Computed values

Formula; Space group; System; Method; Result
chromous chloride (CrCl₂); P4₂/mnm; -; LDA; "TDDFT absorption depth at 30.4 nm 157.2 nm; TDDFT absorption depth at 58.4 nm 10.9 nm; reflectance at a wavelength of 30.4 nm from time-dependent density functional theory 0.21 %; reflectance at a wavelength of 58.4 nm from time-dependent density functional theory 9.2 %; α⁻¹(30.4 nm)/α⁻¹(58.4 nm) 14.4"
RaBa; Fd3̄m; -; anisotropic Eliashberg theory in PBEsol; anisotropic Eliashberg Tc 0.0 K
LaPd₂Si₂; I4/mmm; wavelength: 633, thickness: 10; PBEsol, from the optical spectrum; plasma frequency of the conduction electrons 5.09 eV
Li2InGa2; R-3m; wavelength: 250, thickness: 10; PBE, from the optical spectrum; plasma frequency of the conduction electrons 5.52 eV